Computed values

Cu3AsSe3S in Cm; DFT (r2SCAN); elastic tensor component C$_{46}$ -0.2 GPa
Cu$_2$ZrSe$_3$ in C2/m; DFT (r2SCAN); elastic tensor component C$_{46}$ 1.9 GPa